DFT results

YInSe3 in Pnma by GAM (remark: doubtful: it includes the strain energy of another functional's geometry) -> formation energy -0.75 eV per atom
α-RbN3 in I4/mcm by RPA@r2SCAN -> formation energy -0.02 eV per atom [expt.: formation enthalpy = -0.29 kJ/mol]
RhTlF6 in R-3 by N12 (remark: doubtful: it includes the strain energy of another functional's geometry) -> formation energy -1.73 eV per atom
Mo2CaBaO8 in I-4 by vdW-DF2 -> formation energy -2.95 eV per atom
Ta2PtGa3 in R-3m by PET-OMat-S (machine-learned potential) -> formation energy -0.31 eV per atom
Ni4AgW in F-43m by DFT-LDA -> formation energy 0.08 eV per atom
In2Al2PSb3 in Pmm2 by MACE-MPA-0 (machine-learned potential) -> formation energy -0.18 eV per atom
TiTaNbC3 in P4mm by SOGGA -> formation energy -0.76 eV per atom